First-principles data

At the detailed balance with unit sticking on optB88-vdW//rev-vdW-DF2 level, SiBrI3 bound to the Si-terminated (210) face of TiSi (unit cell with b < c < a) (remark: the same calculation in rev-vdW-DF2 missed its lab check on binding energies; an adsorbate has partly split; some starts fell apart, so it may be short-lived) shows a lg(k_des/s⁻¹) at T = 200 °C of -9.3, a lg(k_des/s⁻¹) at T = 300 °C of -4.8 and a lg(k_des/s⁻¹) at T = 400 °C of -1.7.
According to DLPNO-CCSD(T)/CBS//B3LYP-D4 plus ωB97M-V/SMD solvation with no outer waters, the reaction [MoO4]²⁻ + C2H4O2 ⇌ [MoO3(C2H3O2)(OH)]²⁻ in aqueous solution (ligand, in any protonation state: acetate) (remark: not checked against measurements, and ωB97M-V/SMD's mean absolute error on binding constants is 8.1 log units) has a logarithmic equilibrium constant log K at 25 °C of -2.4.
At the HSE06//r2SCAN+rVV10 level, the removal of one surface atom as SiF(g) on initially bare Si0.5Ge0.5(100), with buckled dimers (p(2×2)), after adsorbing 0.8 HF per nm² (1.23 nm² cell) (remark: not checked against measurements; an upper bound; one random arrangement of the alloy) shows a lowest-energy removal cost among the sites examined, any ligands taken off the surface of 5.50 eV.
According to DFT-r2SCAN, InP in F-43m (under a constant hydrostatic tension of 2 GPa, in shear on (111) along [11-2], other stresses relaxed, stress and strain counted from the hydrostatic state) has a d(In–P) of the most stretched bond at shear strain γ = 0% of 2.584 angstrom, a d(In–P) of the most stretched bond at shear strain γ = 1.4% of 2.585 angstrom, a d(In–P) of the most stretched bond at shear strain γ = 3.5% of 2.586 angstrom, a d(In–P) of the most stretched bond at shear strain γ = 7% of 2.589 angstrom, a d(In–P) of the most stretched bond at shear strain γ = 10.5% of 2.593 angstrom and a d(In–P) of the most stretched bond at shear strain γ = 14% of 2.600 angstrom.
According to ωB97X-D3(BJ), the transition state of the gas-phase silylation SiH(N(CH3)2)3 + SiH4 → CH3N(CH3)SiH(SiH3)N(CH3)CH3 + HN(CH3)2 (singlet-state reaction) has a bond-breaking Si···N distance of 1.89 angstrom, a Mayer bond index of the breaking Si···N bond of 0.69, a bond-breaking H···Si distance of 2.36 angstrom, a Mayer bond index of the breaking H···Si bond of 0.28, a r_Si–Si (bond being formed) of 3.02 angstrom and a forming-bond Si-Si bond order (Mayer) of 0.45.
According to DFT-PBEsol, S diffusion along the coincidence interface of Cu(111) with β-Si3N4(0001) (9:1 lattice match, 0° rotation, strains of -0.3% and -0.3% in Si3N4) (remark: the same calculation in r2SCAN missed its lab check; an idealized interface; may depend on the cell's width) has a [-101] diffusion activation energy, migration plus any defect formation of 1.29 eV, a [1-21] diffusion activation energy, migration plus any defect formation of 1.29 eV, an activation energy difference relative to bulk diffusion, along the easiest direction of -0.33 eV and a lowest grain-boundary diffusion activation energy relative to bulk, including the segregation energy of -0.88 eV.
At the HISS level, H in an interstitial position in hexagonal La2O3 in P-3m1 (net spin moment: 1 μB for charge 0, 0 μB for charge -1, metastable defect configuration for charge 0) (remark: one charge is never the lowest (negative U); such barriers missed their lab check, and real ones can be far lower) shows a ΔE_b for electron capture, q = 0 (classical, from potential energy curves along the configuration coordinate) of 0.88 eV and a Marcus barrier height for electron trapping at the defect with charge 0 of 1.00 eV.
At the ωB97X-D3(BJ) level, gaseous SiH3(dmae) (name: (2-dimethylaminoethoxy)silane) shows a widest angle at silicon between Si–H and Si–N bonds of 177 deg, a min ∠H-Si-O of 100 deg, a widest angle at silicon between Si–H and Si–O bonds of 116 deg and an angle N-Si-O of 77 deg.
At the a collision-limit estimate on CCSD(T)//PBE0-D3(BJ) level, the gas-phase reaction Zr(OMe)4(NMe3) → Zr(OMe)4 + NMe3 (remark: not checked against measurements) shows a log10 of an upper bound on the high-pressure rate constant in s⁻¹ at 200 °C of 8.7, a log10 of an upper bound on the high-pressure rate constant in s⁻¹ at 300 °C of 10.1 and a log10 of an upper bound on the high-pressure rate constant in s⁻¹ at 400 °C of 11.1.
According to DFT-r2SCAN, 0.781 at.% Ga-substituted Ge (Fd-3m, impurity density 3.4×10²⁰ cm⁻³) (neutral dopants in a periodic supercell, undoped r2SCAN lattice parameters, without SOC, CBM taken at L) (remark: the same calculation in HSE06 missed its lab check) has a shift of the absorption edge to higher energy in the dopant-free host with the same number of holes in jellium of 0.425 eV, a Drude effective mass of the pure host with as many valence-band holes on a homogeneous negative background of 0.267 m₀ and a bare plasma energy of the undoped host with the same number of holes in jellium of 1.33 eV.
At the ωB97M-V//PBE0-D3(BJ) level, the gas-phase reaction As(OMe)3 + NH3 → As(NH2)(OMe)2 + MeOH (remark: not checked against measurements; the barrier from the reactants' complex may be much higher) shows a one-step activation enthalpy at 298 K relative to the separated reactants of 129.0 kJ mol⁻¹, a ΔG^‡ at 298 K, 1 bar for one step, referenced to isolated reactants of 179 kJ mol⁻¹, a ΔG^‡ at 500 K, 1 bar for one step, referenced to isolated reactants of 212 kJ mol⁻¹ and a ΔG^‡ at 700 K, 1 bar for one step, referenced to isolated reactants of 243 kJ mol⁻¹.
According to ωB97M-V//ωB97X-D3(BJ), the electron-impact fragmentation of ZnH(OH) gas into the positive ion ZnH⁺ and the negative ion OH⁻ (remark: not checked against measurements) has a 0 K thermochemical threshold energy of 10.46 eV.
At the r2SCAN+rVV10 level, lanthanum- and fluorine-doped tetragonal HfO2 (space group P42/nmc) with La on 6.25% of the cation sites and F on 3.12% of the anion sites (fully relaxed, single Hf30La2O62F2 SQS) (remark: the tetragonal cell is distorted, and is tetragonal only on average) shows a CN_eff(F) of 2.7 and an average first-shell bond length of F of 2.202 angstrom.
According to DFT-PBEsol, polar orthorhombic (Pca2_1) ZrO2, Al on 3.12% of cation sites, Sc on 3.12% of cation sites, compensating O vacancies on 1.56% of O sites (stress-free, single Zr30AlScO63 special quasirandom structure, collective polarization reversal through the Pbcm intermediate with oxygen crossing the cation planes) (remark: the same calculation in r2SCAN+rVV10 missed its lab check; real films switch at far lower fields) has a forward intrinsic coercive field (maximum-slope estimate from the switching path) of 13.8 MV/cm and an intrinsic coercive field for backward switching, from the steepest slope of the energy path of 14.0 MV/cm.
At the r2SCAN+rVV10//rev-vdW-DF2 level, the elementary step MoF2* → MoF* + F* on O-covered Mo(110) with 6.2 preadsorbed O atoms per nm² (1.12 nm² surface supercell) (remark: this method puts whole depositions too far uphill; the layer rearranges into a higher form than its reference, and a lower one may exist) shows a reaction energy E_rxn, non-interacting separate adsorbates of -0.02 eV.
According to scalar-relativistic r2SCAN, a free pair of neutral titanium and copper atoms (most stable electronic state found, E = 0 for the dissociated atoms) (remark: not checked against measurements) has an interaction energy at a separation of 0.5 Å of 1114.2 eV, an interaction energy at a separation of 0.6 Å of 575.0 eV and an interaction energy at a separation of 0.7 Å of 319.5 eV.
According to HISS, an O vacancy near the interface of amorphous HfO2 on amorphous InGa3Zn2O8 (5.0 Å into the amorphous InGa3Zn2O8 from interface 1, at a site bonded to 2 Ga + 1 Zn, Fermi level at the VBM of amorphous InGa3Zn2O8, against O2 molecules) (remark: one site in one model; not checked against measurements) has an E_f (q = +1) of 0.84 eV and an E_f (q = 0) of 4.12 eV.
According to PBE0-D3(BJ)/SMD//B3LYP-D4, the aqueous cleavage of the Ga-P bond of Ga(OH)2(H2O)-PH2 (a cluster model of GaP) by HF (2 further explicit waters, etchant at 1 mol/L, a path on which the metal first binds the new group) (remark: this method missed its lab check; in ωB97M-V/SMD it lies below a neighboring minimum, so is no barrier from that side; includes the metal's uptake of water; the metal may hold too few waters) has a TS3 free energy vs. free reactants (Ga-P bond rupture, 25 °C) of -8.4 kJ mol⁻¹.
According to rev-vdW-DF2//r2SCAN+rVV10, the reaction Sc* + 3 F* + SiBr4(g) → Sc vacancy + ScF2Br(g) + SiFBr3(g) at a top Sc atom (originally bonded to 5 F) on ScF3(100) at its fivefold site (surface unit cell of 1.62 nm²) (remark: r2SCAN+rVV10 missed its lab check on which materials etch; the vacancy's form may be peculiar to r2SCAN+rVV10) has an overall ΔE per removed atom of 4.70 eV.
At the HSE06 on r2SCAN geometries level, an O atom (bonded to 1 In, 1 Ga and 1 Zn; 3.83 Å from the defect) at an O vacancy holding one H (charge -1; as H on metal; the missing O was bonded to 1 In, 1 Ga and 2 Zn; nearest metals Ga at 1.2 Å, Ga at 1.7 Å, Ga at 2.8 Å, Zn at 3.0 Å and In at 3.3 Å) in amorphous InGaZnO4 (cooled at 3 K/ps) (remark: such values missed their lab check; a learned potential made the glass; it may ionize in a larger cell; metals trap two of the electrons, and in HSE06 such forms are almost never as stable as charge +1) shows a ¹⁷O quadrupole coupling constant (C_Q) of 5.24 MHz.
According to transition-state theory on rev-vdW-DF2//r2SCAN+rVV10, (cyclopentadienyl)tris(dimethylamido)hafnium adsorbed on a full inhibitor layer of trimethoxy(propyl)silane (bound by Si(nPr)(OMe)3 → SiC5H13O2* + CH2O* + ½ H2; 2.0 per nm²) on clean W(110) (1.48 nm² surface unit cell) (remark: not checked against measurements; with estimated vibrations) has an Arrhenius parameter E_a of molecular desorption at 250 °C of 0.70 eV, a common logarithm of k_des in s⁻¹ for the molecularly adsorbed species leaving intact at 150 °C of 10.7 and a common logarithm of k_des in s⁻¹ for the molecularly adsorbed species leaving intact at 250 °C of 12.3.
According to PBE0-D3(BJ), the gas-phase reaction SbH2Me → SbH + CH4 (remark: not checked against measurements) has a ΔH_298K for the reaction of 63.0 kJ mol⁻¹ and a reaction entropy at 298 K and 1 bar of 114 J/(mol K).
At the HSE06 on r2SCAN geometries level, a Zn atom (neighbours O at 1.96, 1.96, 2.02 and 2.06 Å; nearest metal Zn at 2.79 Å; 4.03 Å from the defect) at an O vacancy (charge +1; the missing O was bonded to 2 Ga and 1 Zn; nearest metals Zn at 1.8 Å, Ga at 1.9 Å, Ga at 2.3 Å, Zn at 2.8 Å and Ga at 3.4 Å) in amorphous Ga-Zn-O with Ga:Zn = 1:2 (remark: not checked against measurements; a learned potential made the glass; it may ionize in a larger cell; the isotropic part lacks core polarization; this form is never the stable one in HSE06) shows a ⁶⁷Zn isotropic hf coupling of 19.8 MHz, a principal value of A(⁶⁷Zn) with the smallest magnitude of 18.7 MHz, a ⁶⁷Zn hyperfine coupling A_yy (intermediate-magnitude principal value) of 19.5 MHz and a ⁶⁷Zn hyperfine tensor eigenvalue of greatest magnitude of 21.3 MHz.
At the r2SCAN+rVV10 level, a top Al atom (originally bonded to 3 F and 3 O) carrying 2 OCH3 (the surface has 2 F fewer) on fluorinated alpha-Al2O3(0001), 10.2 F/nm² (restructured surface, 1.37 nm² supercell) (remark: the starting site has a lower form; the surface has many rebuilt forms, and lower ones may exist) shows an atomic charge of Al from Bader analysis of 2.60 e, a Q_Bader(ligands, total) of -1.68 e, a Δz of the Al atom (positive outward) of -0.05 angstrom, a shortest bond distance from the Al atom to the surface of 1.75 angstrom and a no. of Al-surface bonds left of 4.
According to r2SCAN+rVV10//rev-vdW-DF2, the CH3C(C)CHC(CH2)CH3/Ru(0001) adsorption system (remark: the same calculation in rev-vdW-DF2 missed its lab check) has a formation energy (reference species: CH4(g), H2(g)) of 4.83 eV.
According to DFT-r2SCAN, interstitial H in amorphous In-Ga-Zn oxide (In:Ga:Zn = 10:1:1) (177-atom sample no. 2, Fermi level at the conduction band minimum, against ½H2) (remark: a learned potential made the glass; the activation energy is too high, to judge by measurements) has an E_f + E_m (lowest formation energy, long-range migration barrier), q = +1 of -0.19 eV.
According to harmonic transition-state theory on RPBE//rev-vdW-DF2, the reaction Rh(C2H4)2(acac)* + O* → Rh(CH3C(O)CHC(CH2)O)(C2H4)2* + OH* on Rh(211) (acac: acetylacetonate) has a log10 of the forward rate constant in site⁻¹ s⁻¹ at 200 °C and unit coverages of 2.4, a log10 of the forward rate constant in site⁻¹ s⁻¹ at 300 °C and unit coverages of 4.1, a log10 of the forward rate constant in site⁻¹ s⁻¹ at 400 °C and unit coverages of 5.3 and a log10 of the reverse rate coefficient in s⁻¹ per surface site at 300 °C, for unit coverages of the reacting species of -6.0.
According to r2SCAN+rVV10, HF adsorbed on hydroxylated rutile SnO2(110), with 4.7 terminal OH and 4.7 bridging OH per nm² (coverage 0.78 per nm², intact) (remark: partly dissociated, with a bond stretched by over 18%) has a total Bader charge summed over the adsorbate atoms, net of nuclear charge of -0.08 e and a vacuum energy level shift on adsorption of 0.24 eV.
According to HSE06 on r2SCAN geometries (VASP), substitutional Ge on the Si site at the (3,1) single Shockley stacking fault on the (0001) plane in hexagonal SiC in P63mc (4H, Zhdanov symbol read toward the Si-face, q = 0, referenced to its hexagonal site in bulk) (remark: not checked against measurements) has a relative energy of the site in a cubic-stacked layer 0.9 Å from the fault centre towards the anion-terminated face of 0.019 eV and a segregation energy in a hexagonally stacked layer 1.6 Å from the fault centre towards the cation face of 0.001 eV.
At the ωB97M(2)//PBE0-D3(BJ) level, the gas-phase reaction AlHMe2 + H2O → AlMe2(OH) + H2 (remark: not checked against measurements) shows a ΔH_298K for the reaction of -130.1 kJ mol⁻¹.
At the HSE06 at r2SCAN's lattice level, a defect pair of a substitutional Al dopant and a substitutional B dopant in cubic C in Fd-3m (charge 0, C3v symmetry, local vibrational mode: the only one, 2-fold degenerate) shows a harmonic frequency of 1395 1/cm.
At the DFT-r2SCAN level, a periodically ordered alloy containing 1 B_Si per 32 Si lattice sites in Si in Fd-3m (neutral Si31B supercell, space group I-43m, uniaxial tension along [111], all other stress components relaxed) shows a [1-10] lateral strain at a longitudinal tensile strain of 15% of -1.7 %, a [1-10] lateral strain at a longitudinal tensile strain of 16.2% of -1.8 % and a [1-10] lateral strain at a longitudinal tensile strain of 16.9% of -1.8 %.